DFT results

SrAgZn2 in Pmn21 was studied in DFT (r2SCAN), where its elastic tensor component C11 equals 99.4 GPa, its elastic tensor component C12 equals 28.5 GPa, its elastic tensor component C13 equals 29.8 GPa, its elastic tensor component C22 equals 70.5 GPa, its elastic tensor component C23 equals 36.1 GPa and its elastic tensor component C33 equals 52.0 GPa. Within DFT (r2SCAN), LiBH4 in Pnma is found to have an elastic tensor component C11 of 15.3 GPa, an elastic tensor component C12 of 7.2 GPa, an elastic tensor component C13 of 14.9 GPa, an elastic tensor component C22 of 36.0 GPa, an elastic tensor component C23 of 13.1 GPa and an elastic tensor component C33 of 29.9 GPa. Within DFT (r2SCAN), Mg2RhIn2 in Ibam (remark: elastically unstable) is found to have an elastic tensor component C11 of 69.2 GPa, an elastic tensor component C12 of 51.5 GPa, an elastic tensor component C13 of 33.8 GPa, an elastic tensor component C22 of 103 GPa, an elastic tensor component C23 of 40.7 GPa and an elastic tensor component C33 of 77.4 GPa. Ag6AuSn in Pmm2 was studied in DFT (r2SCAN), where its elastic tensor component C11 equals 155 GPa, its elastic tensor component C12 equals 72.1 GPa, its elastic tensor component C13 equals 74.2 GPa, its elastic tensor component C22 equals 141 GPa, its elastic tensor component C23 equals 90.9 GPa and its elastic tensor component C33 equals 140 GPa. Within DFT (r2SCAN), Sr4GaRuO8 in Cmmm is found to have an elastic tensor component C44 of 67.6 GPa, an elastic tensor component C55 of 78.9 GPa and an elastic tensor component C66 of 68.2 GPa. Within DFT (r2SCAN), Cu2InTeS2 in Cc is found to have an elastic tensor component C46 of -5.5 GPa. Sc2Pt2In3Ga in Cm was studied in DFT (r2SCAN), where its elastic tensor component C44 equals 72.3 GPa, its elastic tensor component C55 equals 53.7 GPa, its elastic tensor component C66 equals 34.6 GPa, its elastic tensor component C15 equals -3.5 GPa, its elastic tensor component C25 equals 1.0 GPa and its elastic tensor component C35 equals 2.0 GPa. Within DFT (r2SCAN), Ag2PdPt3S8 in P2/m is found to have an elastic tensor component C46 of -8.2 GPa. Within r2SCAN+U, Mn3O5F in P-1 is found to have an elastic tensor component C44 of 97.1 GPa, an elastic tensor component C55 of 118 GPa, an elastic tensor component C66 of 125 GPa, an elastic tensor component C14 of 22.1 GPa, an elastic tensor component C15 of -28.9 GPa and an elastic tensor component C16 of 28.9 GPa. Within r2SCAN+rVV10, C22H16N2O2 in P-1 is found to have an elastic tensor component C11 of 18.5 GPa, an elastic tensor component C12 of 13.3 GPa, an elastic tensor component C13 of 13.3 GPa, an elastic tensor component C22 of 50.6 GPa, an elastic tensor component C23 of 4.1 GPa and an elastic tensor component C33 of 45.0 GPa. SmPtAl in Pnma was studied in DFT (r2SCAN), where its elastic tensor component C44 equals 60.0 GPa, its elastic tensor component C55 equals 22.0 GPa and its elastic tensor component C66 equals 33.5 GPa. Within r2SCAN+U, AmMoO4 in C2/c is found to have an elastic tensor component C11 of 203 GPa, an elastic tensor component C12 of 68.9 GPa, an elastic tensor component C13 of 112 GPa, an elastic tensor component C22 of 191 GPa, an elastic tensor component C23 of 97.9 GPa and an elastic tensor component C33 of 263 GPa. Within DFT (r2SCAN), YCoSiN in P4/nmm is found to have an elastic tensor component C11 of 246 GPa, an elastic tensor component C12 of 117 GPa, an elastic tensor component C13 of 127 GPa, an elastic tensor component C33 of 343 GPa, an elastic tensor component C44 of 84.7 GPa and an elastic tensor component C66 of 107 GPa. Within DFT (r2SCAN), CsCl-type PdCu is found to have an elastic tensor component C11 of 196 GPa, an elastic tensor component C12 of 163 GPa and an elastic tensor component C44 of 99.3 GPa. ordered Ag2Se0.5S0.5 in P4mm was studied in DFT (r2SCAN), where its elastic tensor component C11 equals 63.8 GPa, its elastic tensor component C12 equals 21.0 GPa, its elastic tensor component C13 equals 13.4 GPa, its elastic tensor component C33 equals 26.2 GPa, its elastic tensor component C44 equals 2.7 GPa and its elastic tensor component C66 equals 29.2 GPa. KFe(HPO3)2 in P63mc was studied in r2SCAN+U, where its elastic tensor component C11 equals 179 GPa, its elastic tensor component C12 equals 61.2 GPa, its elastic tensor component C13 equals 22.8 GPa, its elastic tensor component C33 equals 47.0 GPa and its elastic tensor component C44 equals 14.7 GPa. IrSi3P3 in P1 was studied in DFT (r2SCAN), where its elastic tensor component C45 equals -15.3 GPa, its elastic tensor component C46 equals 13.5 GPa and its elastic tensor component C56 equals 12.9 GPa. Within r2SCAN+rVV10, In2HfS3 in P21/m is found to have an elastic tensor component C46 of -4.6 GPa. BaAl2GeO6 in C2/c was studied in DFT (r2SCAN), where its elastic tensor component C46 equals 4.9 GPa. Within r2SCAN+U, InU3O10 in P-1 is found to have an elastic tensor component C45 of 15.4 GPa, an elastic tensor component C46 of -33.4 GPa and an elastic tensor component C56 of -43.2 GPa. TiRhSi2 in Pnma was studied in DFT (r2SCAN), where its elastic tensor component C11 equals 322 GPa, its elastic tensor component C12 equals 108 GPa, its elastic tensor component C13 equals 87.8 GPa, its elastic tensor component C22 equals 272 GPa, its elastic tensor component C23 equals 114 GPa and its elastic tensor component C33 equals 333 GPa. Within r2SCAN+rVV10, lizardite-1T (Mg3Si2O5(OH)4) is found to have an elastic tensor component C11 of 240 GPa, an elastic tensor component C12 of 86.5 GPa, an elastic tensor component C13 of 17.5 GPa, an elastic tensor component C33 of 91.7 GPa, an elastic tensor component C44 of 10.7 GPa and an elastic tensor component C15 of -2.0 GPa. Pr2Mn3Cu9As7 in P-6 was studied in DFT (r2SCAN), where its elastic tensor component C11 equals 165 GPa, its elastic tensor component C12 equals 72.5 GPa, its elastic tensor component C13 equals 66.9 GPa, its elastic tensor component C33 equals 182 GPa and its elastic tensor component C44 equals 39.2 GPa. Within DFT (r2SCAN), Ag2S in Cmcm is found to have an elastic tensor component C44 of 5.2 GPa, an elastic tensor component C55 of 8.4 GPa and an elastic tensor component C66 of 8.5 GPa.